Relaxed structures from a DFT study of an ordered monolayer of the carboxylic acid C12H24O2 (R-COOH → RCOO* + H*, R = undecyl, H* on a surface anion) on bare rutile SnO2(110)

They can include metastable forms, forms that only their symmetry keeps from distorting, and reference structures, such as a clean host or a free molecule. Many lattices were held, and may come from another functional. Learned potentials proposed many of the starting structures, and made any amorphous part.

A slab (24 C, 48 H, 36 O and 16 Sn atoms), relaxed in rev-vdW-DF2 with the first 24 atoms held:
124
Lattice="5.2423 3.6658 0 -3.8451 5.4987 0 0 0 48" pbc="T T F"
O 0.697 4.582 1
O 3.318 6.415 1
Sn -0.614 3.666 2.164
Sn 2.007 5.498 2.164
O 0.594 1.937 2.285
O 3.216 3.77 2.285
O -1.823 5.394 2.286
O 0.799 7.226 2.286
Sn 2.619 1.833 2.57
Sn 5.24 3.666 2.57
O 0.697 4.582 3.616
O 3.318 6.415 3.616
O 2.619 1.833 4.556
O 5.24 3.666 4.556
Sn 0.696 4.582 5.634
Sn 3.317 6.415 5.634
O 0.139 2.589 5.745
O 2.76 4.421 5.745
O -1.367 4.743 5.744
O 1.254 6.576 5.744
Sn 1.308 0.917 5.898
Sn 3.93 2.749 5.898
O 2.619 1.833 7.166
O 5.24 3.666 7.166
O 0.707 4.584 7.77
O 3.311 6.407 7.773
Sn -0.613 3.666 9.075
Sn 2.006 5.497 9.116
O 0.565 1.984 9.182
O 3.182 3.813 9.203
O -1.787 5.35 9.168
Sn -3.844 5.498 9.242
O 0.826 7.179 9.193
Sn 2.617 1.831 9.263
O -1.909 2.77 10.448
O 0.672 4.573 10.443
O -3.815 5.493 11.279
O -1.243 7.306 11.338
O 2.765 4.406 12.418
Sn 0.714 4.577 12.516
Sn 3.312 6.4 12.523
O 1.25 6.567 12.458
Sn 0.105 8.252 12.631
O 0.125 2.611 12.677
O -1.337 4.711 12.725
Sn -2.558 6.391 12.66
O 5.218 3.668 13.927
O 2.587 1.867 13.967
O 1.101 4.814 14.642
O 2.985 6.142 14.638
H -1.255 7.003 14.918
C 2.04 5.48 15.206
H -3.701 5.564 15.302
O -3.65 5.485 16.376
O -1.532 6.331 16.372
C 2.019 5.549 16.715
C -2.501 5.779 16.934
H 1.396 6.438 16.943
H 0.462 4.081 16.972
H 3.044 5.773 17.055
H 2.096 3.45 17.253
C 1.44 4.324 17.422
H -1.836 4.387 18.36
C -2.405 5.338 18.38
H 0.866 8.123 18.484
C 1.27 4.581 18.921
H -1.764 6.057 18.916
H -0.245 3.051 19.118
H 0.632 5.476 19.057
C 1.504 8.786 19.094
H 4.806 4.248 19.164
H 2.25 4.831 19.376
H 1.355 2.553 19.677
C 0.648 3.404 19.672
H 2.227 7.23 20.409
C 1.676 8.187 20.488
H -0.279 7.271 20.57
C 0.241 3.739 21.108
H -0.436 4.616 21.097
H -2.935 5.186 21.111
H -1.314 2.242 21.222
C 0.344 7.942 21.195
H 3.63 3.397 21.27
H 1.135 4.05 21.683
C -0.448 2.579 21.827
H 0.242 1.716 21.877
H 1.062 6.384 22.51
C 0.498 7.333 22.586
H -1.443 6.384 22.669
C -0.927 2.923 23.236
H -1.617 3.789 23.189
H 1.117 8.006 23.213
H 2.436 2.523 23.341
H 2.762 5.085 23.32
C -0.835 7.076 23.286
H -0.063 3.253 23.846
C 3.62 5.422 23.936
H 4.315 4.561 23.983
H -0.109 5.549 24.634
C -0.68 6.495 24.689
H -2.603 5.514 24.801
C 3.129 5.747 25.346
H 2.428 6.604 25.305
H -0.067 7.185 25.302
H 1.241 1.68 25.403
H 1.585 4.239 25.415
C -2.012 6.243 25.392
H -1.256 2.417 25.964
H 3.145 3.706 26.048
C 2.446 4.562 26.03
H -1.251 4.802 26.818
C -1.861 5.727 26.822
H 1.481 8.373 26.908
H -1.291 6.466 27.419
H 0.039 0.873 27.503
C 1.978 4.869 27.451
C -3.197 5.447 27.508
H 1.269 5.714 27.464
H 1.473 4.003 27.909
H 2.829 5.14 28.098
C -3.044 4.938 28.939
H -2.461 4.003 28.965
H 1.222 8.402 29.407
H -2.517 5.676 29.567

A slab (24 C, 48 H, 36 O and 16 Sn atoms), relaxed in rev-vdW-DF2 with the first 24 atoms held:
124
Lattice="-6.4663 3.6658 0 -5.2423 -3.6658 0 0 0 48" pbc="T T F"
O -7.167 -0.917 1
O -4.546 0.916 1
Sn -5.856 0 2.164
Sn -3.235 1.833 2.164
O -4.648 -1.729 2.285
O -9.686 -0.105 2.286
O -2.027 0.104 2.285
O -7.065 1.728 2.286
Sn -2.623 -1.833 2.57
Sn -0.002 0 2.57
O -7.167 -0.917 3.616
O -4.546 0.916 3.616
O -2.624 -1.833 4.556
O -0.003 0 4.556
Sn -7.167 -0.917 5.634
Sn -4.546 0.916 5.634
O -5.103 -1.077 5.745
O -9.231 -0.756 5.744
O -2.482 0.756 5.745
O -6.61 1.077 5.744
Sn -3.934 -2.749 5.898
Sn -1.313 -0.916 5.898
O -2.623 -1.833 7.166
O -0.002 0 7.166
O -7.163 -0.931 7.779
O -4.525 0.9 7.776
Sn -5.845 -0.007 9.09
Sn -3.229 1.82 9.125
O -4.673 -1.696 9.211
O -9.649 -0.166 9.159
O -2.047 0.142 9.208
O -7.021 1.679 9.166
Sn -9.079 1.817 9.236
Sn -6.457 3.654 9.257
O -7.159 -0.884 10.456
O -4.564 0.908 10.467
O -9.049 1.753 11.271
O -6.428 3.618 11.327
O -2.441 0.727 12.382
Sn -7.154 -0.944 12.526
O -5.1 -1.089 12.646
O -9.217 -0.796 12.557
Sn -10.371 0.893 12.65
Sn -4.481 0.875 12.564
Sn -7.777 2.69 12.614
O -6.538 1.024 12.758
O -2.636 -1.822 13.899
O -0.067 0.027 13.956
O -7.357 -1.247 14.642
O -3.96 1.049 14.728
H -6.474 3.178 14.823
H -8.997 1.584 15.242
C -2.961 1.664 15.247
O -6.863 2.285 16.108
O -8.938 1.377 16.3
H -5.85 -2.496 16.754
C -2.751 1.513 16.751
C -7.777 1.766 16.774
H -6.302 -0.806 16.941
H -3.061 0.487 17.018
H -8.74 -1.48 17.219
C -6.574 -1.829 17.255
H -5.528 1.127 18.27
C -7.633 1.56 18.258
H -5.914 2.836 18.393
H -7.969 0.539 18.509
C -6.225 1.838 18.747
H -8.363 2.232 18.747
H -4.296 -2.412 18.81
C -6.419 -1.966 18.781
H -4.666 -0.696 18.946
H -1.483 0.683 19.097
C -4.991 -1.697 19.29
H -7.12 -1.278 19.293
H -9.604 -0.637 20.329
H -3.996 1.303 20.286
C -6.104 1.765 20.258
H -6.427 0.769 20.619
C -4.685 2.048 20.728
H -6.799 2.491 20.719
C -4.843 -1.773 20.819
H -3.068 -0.53 20.939
H -9.196 1.404 20.905
H -5.17 -2.77 21.172
C -3.418 -1.506 21.329
H -5.535 -1.05 21.291
C -4.545 2.045 22.243
H -7.685 -2.108 22.271
H -8.026 -0.378 22.3
H -4.888 1.07 22.642
C -8.363 -1.35 22.709
H -5.228 2.801 22.673
C -3.278 -1.508 22.858
H -1.492 -0.281 22.932
H -7.638 1.651 22.919
H -3.625 -2.48 23.258
C -1.846 -1.248 23.342
H -3.954 -0.748 23.292
H -6.11 -1.849 24.215
C -8.207 -1.344 24.227
H -6.434 -0.116 24.251
H -3.309 1.351 24.633
C -6.771 -1.085 24.668
H -8.878 -0.58 24.665
H -11.609 -0.009 24.902
H -6.05 1.924 24.882
C -8.152 2.436 24.866
H -2.347 -0.458 25.301
H -8.499 1.472 25.286
C -6.712 2.692 25.32
H -4.481 -1.597 26.126
C -6.574 -1.079 26.183
H -4.794 0.14 26.159
H -6.914 -2.045 26.6
C -5.122 -0.825 26.59
H -7.23 -0.311 26.636
C -6.54 2.703 26.838
H -5.495 2.902 27.126
H -0.703 -0.19 27.307
H -6.829 1.736 27.279
C -4.897 -0.812 28.1
H -3.84 -0.624 28.347
H -5.179 -1.776 28.554
H -5.498 -0.027 28.587

A slab (24 C, 48 H, 36 O and 16 Sn atoms), relaxed in rev-vdW-DF2 with the first 24 atoms held:
124
Lattice="5.2423 3.6658 0 -3.8451 5.4987 0 0 0 48" pbc="T T F"
O 0.697 4.582 1
O 3.318 6.415 1
Sn -0.614 3.666 2.164
Sn 2.007 5.498 2.164
O 0.594 1.937 2.285
O 3.216 3.77 2.285
O -1.823 5.394 2.286
O 0.799 7.226 2.286
Sn 2.619 1.833 2.57
Sn 5.24 3.666 2.57
O 0.697 4.582 3.616
O 3.318 6.415 3.616
O 2.619 1.833 4.556
O 5.24 3.666 4.556
Sn 0.696 4.582 5.634
Sn 3.317 6.415 5.634
O 0.139 2.589 5.745
O 2.76 4.421 5.745
O -1.367 4.743 5.744
O 1.254 6.576 5.744
Sn 1.308 0.917 5.898
Sn 3.93 2.749 5.898
O 2.619 1.833 7.166
O 5.24 3.666 7.166
O -1.929 2.772 7.777
O 0.675 4.595 7.774
Sn -0.621 3.676 9.122
O 3.174 3.822 9.143
Sn 1.999 5.507 9.082
O 0.559 1.994 9.171
Sn 5.228 3.679 9.238
O -1.797 5.361 9.219
O 0.821 7.189 9.207
Sn 2.611 1.848 9.259
O 0.728 4.579 10.453
O 3.308 6.385 10.456
O 2.59 1.917 11.328
O 5.164 3.729 11.275
O -1.397 4.79 12.356
O 0.114 2.63 12.54
Sn -1.947 2.798 12.534
Sn 0.653 4.616 12.532
Sn 1.264 0.941 12.622
Sn 3.923 2.8 12.649
O 1.239 6.583 12.62
O 2.704 4.487 12.798
O -3.82 5.48 13.916
O -1.202 7.296 13.953
O -1.716 3.187 14.642
O 0.156 4.524 14.661
H 2.599 2.213 14.89
H 4.856 3.917 15.192
C -0.898 4.019 15.187
O 4.642 4.212 16.211
O 2.769 2.908 16.283
H -2.082 5.254 16.382
C -1.297 4.493 16.571
C 3.557 3.745 16.774
H 0.377 5.823 16.837
H -1.815 3.658 17.075
C -0.189 5.087 17.436
H 0.519 4.284 17.705
H 2.601 5.207 17.924
C 3.281 4.357 18.125
H -0.143 1.851 18.219
H -1.414 6.58 18.412
H 2.697 3.636 18.72
C -0.723 5.767 18.705
C -0.735 1.195 18.88
H 1.021 7.017 18.97
H -0.076 0.344 19.135
H -1.322 5.045 19.297
C 0.402 6.328 19.582
H -1.774 2.806 19.87
H 1.074 5.5 19.877
C -1.124 1.952 20.144
H 0.697 3.104 20.264
H 3.144 2.417 20.575
H 3.503 4.97 20.799
C -0.052 7.062 20.848
C 0.079 2.466 20.926
H 1.779 8.197 21.061
H 0.723 1.614 21.216
H -0.683 6.388 21.461
C 1.125 7.562 21.693
H -0.938 4.122 21.867
H 1.747 6.697 21.993
C -0.315 3.258 22.167
H 1.533 4.367 22.331
H 3.956 3.724 22.65
H -0.962 2.63 22.812
C 0.726 8.351 22.943
C 0.88 3.747 22.977
H -2.651 5.768 23.107
H 1.494 2.88 23.285
H 0.075 7.724 23.584
C -3.314 5.165 23.759
H -0.119 5.429 23.895
H -2.711 4.291 24.071
C 0.477 4.551 24.21
H 2.341 5.624 24.422
H -0.438 1.368 24.685
H -0.201 3.938 24.837
C 0.162 0.491 24.994
H 2.041 1.55 25.119
C 1.662 5.016 25.053
H 2.254 4.137 25.373
H 4.746 3.56 25.654
C 1.381 0.966 25.788
H 0.655 6.703 25.958
H -1.871 5.588 26.104
C 1.251 5.827 26.28
H -2.129 3.236 26.48
H 0.449 2.704 26.726
H 0.577 5.219 26.914
C 1.023 1.808 27.012
C 2.436 6.304 27.119
H 3.024 5.427 27.448
H 1.925 2.143 27.55
H 0.406 1.233 27.723
H 1.439 8.018 28.023
C 2.01 7.127 28.333
H -2.366 3.805 28.919
H 1.363 6.537 29.003

A slab (24 C, 48 H, 36 O and 16 Sn atoms), relaxed in rev-vdW-DF2 with the first 24 atoms held:
124
Lattice="5.2423 3.6658 0 -3.8451 5.4987 0 0 0 48" pbc="T T F"
O 0.697 4.582 1
O 3.318 6.415 1
Sn -0.614 3.666 2.164
Sn 2.007 5.498 2.164
O 0.594 1.937 2.285
O 3.216 3.77 2.285
O -1.823 5.394 2.286
O 0.799 7.226 2.286
Sn 2.619 1.833 2.57
Sn 5.24 3.666 2.57
O 0.697 4.582 3.616
O 3.318 6.415 3.616
O 2.619 1.833 4.556
O 5.24 3.666 4.556
Sn 0.696 4.582 5.634
Sn 3.317 6.415 5.634
O 0.139 2.589 5.745
O 2.76 4.421 5.745
O -1.367 4.743 5.744
O 1.254 6.576 5.744
Sn 1.308 0.917 5.898
Sn 3.93 2.749 5.898
O 2.619 1.833 7.166
O 5.24 3.666 7.166
O 0.673 4.615 7.78
O 3.293 6.449 7.781
O 0.552 1.998 9.138
Sn -0.626 3.683 9.11
O 3.173 3.831 9.135
Sn 1.994 5.515 9.111
Sn 2.601 1.859 9.244
Sn 5.221 3.691 9.241
O -1.806 5.368 9.245
O 0.817 7.202 9.243
O 0.714 4.554 10.46
O 3.351 6.367 10.46
O 2.512 1.989 11.3
O 5.136 3.809 11.3
O -1.434 4.8 12.367
O 1.218 6.654 12.358
Sn 0.631 4.673 12.547
Sn 3.275 6.474 12.542
Sn 1.263 0.977 12.605
Sn 3.891 2.809 12.616
O 2.686 4.478 12.731
O 0.107 2.68 12.75
O -1.144 7.203 13.947
O -0.071 0.114 13.976
H -0.625 6.429 14.396
O 2.895 6.859 14.534
H -0.477 0.796 14.642
O 0.249 5.12 14.575
H 2.471 3.95 15.089
H 1.209 2.78 15.404
O -0.983 1.851 15.74
C -1.821 2.777 15.661
C 1.716 3.66 15.83
C 0.683 4.752 15.815
H -2.099 4.602 16.669
H 1.77 7.182 16.741
O 0.194 5.311 16.788
H 3.236 2.597 16.876
C -2.374 3.548 16.851
C 2.391 3.26 17.146
H 0.897 1.759 17.532
H 2.834 4.141 17.635
H -1.307 2.189 18.146
C 1.459 2.524 18.102
C -1.944 3.082 18.249
H 0.707 3.239 18.473
H 1.409 5.778 18.643
H -1.306 3.857 18.709
H -1.029 6.552 18.947
C 2.129 6.418 19.18
C 2.12 1.838 19.299
H 1.577 7.342 19.441
H 0.398 0.573 19.584
H 2.728 2.564 19.875
C 1.042 1.232 20.202
H 3.209 4.833 20.167
C 2.573 5.694 20.451
H 0.379 2.047 20.553
H 0.745 4.567 20.641
H -1.693 5.086 21.08
H 3.217 6.353 21.067
C 1.399 5.188 21.286
C -2.317 5.938 21.413
H 0.776 6.044 21.609
H 1.095 8.47 21.617
H -1.66 6.573 22.039
H 2.439 3.514 22.181
C -3.488 5.426 22.256
C 1.817 4.37 22.507
H -0.262 0.789 22.573
H -0.02 3.241 22.656
H -2.469 3.752 23.177
H 2.468 4.985 23.16
C 0.626 3.857 23.314
C -3.082 4.618 23.488
H 0.001 4.715 23.628
H 0.302 7.188 23.654
H -2.427 5.237 24.133
H 1.637 2.176 24.233
C 0.964 7.792 24.306
C 1.013 3.036 24.544
H 4.202 3.16 24.629
H -0.838 1.926 24.665
H 1.653 3.651 25.209
H 1.978 6.106 25.195
C -0.196 2.535 25.333
C 1.359 6.96 25.526
H -0.814 3.399 25.639
H -0.498 5.829 25.69
H 2.01 7.566 26.185
H 0.767 0.837 26.263
C 0.162 6.446 26.323
C 0.165 1.712 26.569
H 3.514 4.301 26.714
H -0.444 7.278 26.717
H 0.817 2.315 27.229
H 0.479 5.825 27.177
C 4.178 4.91 27.35
H 3.589 5.769 27.712
H 4.457 4.299 28.222

A slab (24 C, 48 H, 52 O and 24 Sn atoms), relaxed in rev-vdW-DF2 with the first 36 atoms held:
148
Lattice="-9.0874 1.8329 0 1.2239 -7.3316 0 0 0 48" pbc="T T F"
O -0.701 -4.583 1
O -7.167 -0.917 1
O -4.546 0.916 1
Sn -2.011 -5.499 2.164
Sn 0.61 -3.666 2.164
Sn -5.856 0 2.164
O -5.841 -5.604 2.286
O -3.22 -3.771 2.286
O -7.269 -3.562 2.285
O -0.599 -1.938 2.286
O -4.648 -1.729 2.285
O -2.027 0.104 2.285
Sn -5.245 -3.666 2.57
Sn -2.623 -1.833 2.57
Sn -0.002 0 2.57
O -0.701 -4.583 3.616
O -7.167 -0.917 3.616
O -4.546 0.916 3.616
O -5.245 -3.666 4.556
O -2.624 -1.833 4.556
O -0.003 0 4.556
Sn -0.701 -4.582 5.634
Sn -7.167 -0.917 5.634
Sn -4.546 0.916 5.634
O -1.258 -6.576 5.745
O -2.765 -4.422 5.744
O -7.725 -2.91 5.745
O -0.144 -2.589 5.744
O -5.103 -1.077 5.745
O -6.61 1.077 5.744
Sn -6.555 -4.582 5.898
Sn -3.934 -2.749 5.898
Sn -1.313 -0.916 5.898
O -5.245 -3.666 7.166
O -2.623 -1.833 7.166
O -0.002 0 7.166
O -3.341 -6.393 7.772
O -0.715 -4.558 7.771
O -7.182 -0.891 7.779
Sn -2.02 -5.489 9.098
Sn 0.604 -3.65 9.095
O -4.694 -1.675 9.133
Sn -5.864 0.009 9.103
O -2.062 0.167 9.14
O -5.82 -5.636 9.249
O -3.198 -3.81 9.202
O -7.307 -3.506 9.177
O -0.57 -1.967 9.215
Sn -2.637 -1.816 9.237
Sn 1.207 -7.315 9.26
Sn -5.251 -3.649 9.256
O -0.672 -4.595 10.436
O -4.535 0.878 10.444
O -7.154 -0.935 10.474
O 1.172 -7.288 11.338
O -5.315 -3.526 11.321
O -2.691 -1.745 11.259
O -2.81 -4.387 12.341
O -1.261 -6.533 12.531
Sn -3.318 -6.374 12.525
Sn -0.753 -4.546 12.502
O -0.162 -2.583 12.516
O -6.601 1.132 12.538
Sn -6.577 -4.536 12.609
Sn -7.196 -0.872 12.552
Sn -3.922 -2.681 12.661
Sn -1.382 -0.921 12.667
O -7.783 -2.868 12.777
O -5.155 -0.998 12.762
O -2.624 -1.842 13.945
O -5.241 -3.683 13.974
O -9.054 1.796 14.01
H -8.54 1.085 14.487
O -3.088 -5.932 14.643
O -1.19 -4.635 14.612
H -5.693 -3.011 14.619
O -7.468 -0.434 14.646
C -2.281 -5.058 15.135
O -6.226 -2.051 15.641
C -6.892 -0.996 15.678
H -1.597 -2.65 15.973
H -5.46 -5.631 16.295
H -3.766 -4.139 16.267
C -2.712 -4.426 16.44
H -8.388 1.395 16.681
C -1.902 -3.203 16.876
C -7.064 -0.307 17.013
C -7.354 1.194 17.013
H -2.747 -5.215 17.215
H -3.645 -1.99 17.226
H -1.67 -0.466 17.207
H -0.978 -3.522 17.393
H -7.864 -0.856 17.548
H -6.141 -0.518 17.576
H -5.491 -3.526 17.836
C -2.719 -2.266 17.767
C -1.962 -0.992 18.138
H -7.18 -3.812 18.234
C -5.921 -5.568 18.417
H -0.447 -5.586 18.495
C -6.148 -4.064 18.542
H -3.703 0.238 18.503
H -4.889 -5.804 18.747
H -3.041 -2.79 18.689
H -1.017 -1.257 18.653
C -2.766 -0.042 19.026
H -7.808 1.231 19.129
C -0.774 -6.111 19.414
H -5.317 -1.558 19.434
H -2.488 -4.83 19.763
H -0.411 -3.387 19.8
H -7.034 -1.737 19.806
H 0.155 -6.401 19.943
H -3.082 -0.575 19.943
C -5.891 -3.567 19.966
C -6.023 -2.055 20.125
C -1.568 -5.147 20.295
H -4.874 -3.877 20.279
H -6.585 -4.075 20.666
C -0.767 -3.912 20.709
H -5.223 0.447 20.929
H -2.464 -2.611 21.047
H -0.361 -1.203 21.05
H -1.912 -5.677 21.204
H 0.144 -4.237 21.249
H -6.923 0.264 21.358
C -5.765 -1.551 21.546
C -1.547 -2.929 21.582
C -5.901 -0.032 21.661
H -4.751 -1.86 21.87
C -0.733 -1.694 21.97
H -6.469 -2.041 22.248
H -4.021 -4.805 22.327
H -2.414 -0.337 22.26
H -1.893 -3.443 22.499
H 0.166 -2.016 22.528
C -1.522 -0.686 22.805
H -5.652 -5.061 22.946
H 0.31 -7.133 23.056
C -4.588 -5.293 23.141
C -5.605 0.525 23.053
H -4.562 0.28 23.333
H -1.867 -1.137 23.75
H -6.246 0.021 23.802
C -4.165 -4.696 24.482
H -4.331 -3.608 24.511
H -3.094 -4.877 24.674
H -4.729 -5.144 25.316

A slab (24 C, 48 H, 52 O and 24 Sn atoms), relaxed in rev-vdW-DF2 with the first 36 atoms held:
148
Lattice="-9.0874 1.8329 0 1.2239 -7.3316 0 0 0 48" pbc="T T F"
O -0.701 -4.583 1
O -7.167 -0.917 1
O -4.546 0.916 1
Sn -2.011 -5.499 2.164
Sn 0.61 -3.666 2.164
Sn -5.856 0 2.164
O -5.841 -5.604 2.286
O -3.22 -3.771 2.286
O -7.269 -3.562 2.285
O -0.599 -1.938 2.286
O -4.648 -1.729 2.285
O -2.027 0.104 2.285
Sn -5.245 -3.666 2.57
Sn -2.623 -1.833 2.57
Sn -0.002 0 2.57
O -0.701 -4.583 3.616
O -7.167 -0.917 3.616
O -4.546 0.916 3.616
O -5.245 -3.666 4.556
O -2.624 -1.833 4.556
O -0.003 0 4.556
Sn -0.701 -4.582 5.634
Sn -7.167 -0.917 5.634
Sn -4.546 0.916 5.634
O -1.258 -6.576 5.745
O -2.765 -4.422 5.744
O -7.725 -2.91 5.745
O -0.144 -2.589 5.744
O -5.103 -1.077 5.745
O -6.61 1.077 5.744
Sn -6.555 -4.582 5.898
Sn -3.934 -2.749 5.898
Sn -1.313 -0.916 5.898
O -5.245 -3.666 7.166
O -2.623 -1.833 7.166
O -0.002 0 7.166
O -3.336 -6.395 7.767
O -0.711 -4.563 7.77
O -7.186 -0.896 7.775
Sn -2.017 -5.489 9.097
Sn 0.599 -3.654 9.097
O -4.695 -1.676 9.135
Sn -5.865 0.008 9.086
O -2.062 0.165 9.146
O -5.818 -5.637 9.242
O -3.198 -3.811 9.2
O -7.307 -3.507 9.186
O -0.571 -1.969 9.211
Sn -2.637 -1.818 9.241
Sn 1.208 -7.317 9.26
Sn -5.25 -3.65 9.261
O -0.682 -4.588 10.442
O -4.541 0.882 10.43
O -7.154 -0.934 10.46
O 1.183 -7.301 11.336
O -5.303 -3.536 11.332
O -2.691 -1.761 11.265
O -2.814 -4.395 12.389
O -1.256 -6.539 12.493
Sn -3.318 -6.387 12.497
Sn -0.761 -4.549 12.522
O -0.164 -2.592 12.511
Sn -7.194 -0.881 12.525
O -6.599 1.131 12.531
Sn -6.576 -4.538 12.611
Sn -3.918 -2.684 12.688
O -5.154 -1.009 12.73
Sn -1.378 -0.925 12.663
O -7.788 -2.875 12.77
O -5.266 -3.657 13.998
O -2.607 -1.844 13.958
O -9.045 1.786 14.015
H -8.524 1.048 14.447
O -3.04 -6.1 14.605
H -5.697 -2.989 14.649
O -7.481 -0.441 14.585
O -1.16 -4.762 14.663
C -2.145 -5.388 15.195
O -6.242 -1.966 15.722
C -6.955 -0.947 15.676
H -4.381 -4.671 16.241
H -0.336 -2.035 16.274
C -2.352 -5.251 16.685
H -3.338 -3.312 16.658
H -7.098 0.895 16.727
C -3.583 -4.355 16.933
C -7.34 -0.168 16.914
H -2.542 -6.261 17.088
H -1.446 -4.838 17.154
C 0.242 -2.135 17.211
H 0.044 -3.155 17.588
H -2.32 -1.138 17.569
H -6.119 -3.929 17.71
H -6.736 -0.517 17.766
H -0.054 -0.087 17.834
H -5.189 -2.543 18.244
C -0.258 -1.104 18.221
C -4.123 -4.418 18.362
C -5.407 -3.598 18.491
C -1.751 -1.252 18.513
H -4.326 -5.473 18.63
H -1.948 -2.282 18.868
H -4.361 -0.293 18.998
H -3.363 -4.057 19.082
H -8.051 -3.219 19.05
H -0.886 -6.558 19.199
H -8.773 0.636 19.166
H -7.16 -1.807 19.628
C -2.269 -0.263 19.556
C -6.099 -3.674 19.85
C -7.395 -2.861 19.869
C -3.743 -0.467 19.902
H -6.322 -4.73 20.098
H -3.905 -1.526 20.178
H -1.01 -4.276 20.337
H -1.663 -0.361 20.478
H -6.322 0.395 20.471
H -5.421 -3.308 20.647
H -2.844 -5.843 20.77
H -0.09 -2.859 20.859
C -4.235 0.428 21.038
C -0.353 -3.896 21.146
C -8.164 -2.904 21.189
H 0.671 -5.784 21.443
C -5.71 0.221 21.379
H -3.05 -3.379 21.584
H -5.875 -0.838 21.659
H -3.621 0.239 21.941
H -8.281 1.149 21.883
H -7.513 -2.539 22.007
H -2.085 -1.972 22.042
H -4.793 -5.147 22.23
C -2.384 -2.984 22.375
C -1.136 -3.864 22.458
C -6.211 1.129 22.501
H -1.426 -4.893 22.746
C -7.699 0.954 22.805
H -7.892 -0.101 23.07
H -0.48 -3.493 23.269
H -5.623 0.935 23.42
H -4.056 -2.254 23.582
H -6.802 -4.405 23.679
C -3.153 -2.878 23.69
C -6.972 -5.466 23.927
H -3.474 -3.871 24.047
H -0.187 -0.098 24.111
H -2.527 -2.428 24.478
H -6.442 -5.676 24.87

A slab (24 C, 48 H, 52 O and 24 Sn atoms), relaxed in rev-vdW-DF2 with the first 36 atoms held:
148
Lattice="7.8635 5.4987 0 -3.8451 5.4987 0 0 0 48" pbc="T T F"
O 0.697 4.582 1
O 3.318 6.415 1
O 5.939 8.248 1
Sn -0.614 3.666 2.164
Sn 2.007 5.498 2.164
Sn 4.628 7.331 2.164
O 0.594 1.937 2.285
O 3.216 3.77 2.285
O -1.823 5.394 2.286
O 5.837 5.603 2.285
O 0.799 7.226 2.286
O 3.42 9.059 2.286
Sn 2.619 1.833 2.57
Sn 5.24 3.666 2.57
Sn 7.861 5.499 2.57
O 0.697 4.582 3.616
O 3.318 6.415 3.616
O 5.939 8.248 3.616
O 2.619 1.833 4.556
O 5.24 3.666 4.556
O 7.861 5.499 4.556
Sn 0.696 4.582 5.634
Sn 3.317 6.415 5.634
Sn 5.939 8.248 5.634
O 0.139 2.589 5.745
O 2.76 4.421 5.745
O -1.367 4.743 5.744
O 5.381 6.254 5.745
O 1.254 6.576 5.744
O 3.875 8.409 5.744
Sn 1.308 0.917 5.898
Sn 3.929 2.749 5.898
Sn 6.551 4.582 5.898
O 2.619 1.833 7.166
O 5.24 3.666 7.166
O 7.861 5.499 7.166
O -1.923 2.762 7.77
O 0.686 4.586 7.78
O 3.309 6.42 7.77
Sn -0.612 3.674 9.103
Sn 1.995 5.497 9.103
Sn 4.627 7.336 9.086
O 0.564 1.986 9.208
Sn 5.231 3.669 9.238
O 3.17 3.818 9.152
O -1.793 5.358 9.225
O 5.807 5.656 9.17
O 0.822 7.178 9.176
O 3.452 9.021 9.197
Sn 2.62 1.842 9.264
Sn 7.858 5.503 9.255
O -1.907 2.753 10.431
O 3.31 6.403 10.427
O 0.695 4.569 10.492
O -0.018 0.031 11.332
O 2.632 1.885 11.336
O 5.179 3.682 11.261
O 5.376 6.28 12.431
O 3.865 8.439 12.41
Sn 3.317 6.433 12.49
Sn 5.901 8.257 12.494
Sn 1.31 0.95 12.607
Sn 0.675 4.613 12.593
Sn 6.485 4.57 12.618
O -1.405 4.736 12.614
O 1.263 6.586 12.586
O 0.084 2.615 12.743
Sn 3.966 2.802 12.728
O 2.731 4.469 12.695
O 2.59 1.844 13.972
O 5.277 3.704 13.962
O 7.858 5.502 14.008
H -0.432 0.627 14.636
O 3.607 6.733 14.59
O 5.508 8.02 14.648
H 2.112 2.446 14.701
O 0.476 4.854 14.681
C 4.388 7.586 15.131
C 0.714 4.142 15.733
O 1.428 3.105 15.782
H -1.904 4.749 16.144
H 1.929 7.475 16.078
H 3.895 9.288 16.184
H -1.139 6.318 16.38
C 3.928 8.208 16.426
C -1.281 5.331 16.846
C 2.562 7.75 16.937
C 0.07 4.633 17.013
H 5.552 4.219 17.065
H 4.728 8.107 17.18
H 7.697 5.594 17.406
H 0.797 5.315 17.496
H -0.136 8.051 17.483
H 2.68 6.842 17.558
H 0.605 1.66 17.673
H -0.019 3.761 17.68
C 1.861 8.848 17.736
C 0.484 0.652 18.109
C -1.994 5.473 18.191
H 3.39 4.843 18.331
C 0.512 8.414 18.304
H -2.12 4.47 18.645
H 2.51 9.194 18.563
H 5.63 6.301 18.702
H -1.352 6.04 18.892
H -1.508 2.393 18.972
H 1.681 3.133 19.036
H 0.664 7.557 18.99
C 3.641 4.039 19.052
C 6.265 6.875 19.405
C -0.213 0.739 19.468
C 2.371 3.589 19.77
H 4.332 4.489 19.788
H 1.478 5.559 19.807
H 3.717 10.721 19.9
H 3.551 7.037 19.968
H 0.424 1.31 20.171
H 4.299 8.623 20.177
H -0.337 3.917 20.346
H 2.625 2.788 20.492
C 1.66 4.721 20.51
C 4.186 7.63 20.655
C 5.562 6.976 20.759
C 0.332 4.304 21.139
H 5.458 5.967 21.202
H -0.514 6.293 21.207
H 1.453 7.804 21.196
H 2.215 9.394 21.243
H 2.331 5.124 21.293
H 6.195 7.551 21.461
H -2.375 4.67 21.611
H 0.504 3.459 21.833
C 2.089 8.459 21.819
C -0.377 5.43 21.888
C 3.461 7.806 21.989
C -1.738 5.016 22.446
H 1.242 1.514 22.543
H 3.349 6.824 22.488
H 0.267 5.791 22.712
H 4.081 8.422 22.667
H 4.228 3.712 22.962
H -1.607 4.144 23.114
C 1.378 8.768 23.134
C -2.45 6.139 23.198
H 0.406 0.323 23.565
H 1.236 7.856 23.736
H 1.962 9.48 23.742
H -1.859 6.475 24.065
